First-principles data

| Crystal | Space group | Method | Isotropic shear modulus μ (Hill approximation) [GPa] | Aggregate Young's modulus Y (VRH) [GPa] | Elastic stiffness c11 [GPa] | Elastic stiffness c12 [GPa] | Elastic stiffness c13 [GPa] | Elastic stiffness c33 [GPa] |
|---|---|---|---|---|---|---|---|---|
| SrCaNI | P-3m1 | MACE-MPA-0+D3(BJ) (machine-learned potential) | 31.72 | 79.59 | 103.0 | 37.45 | 26.81 | 98.95 |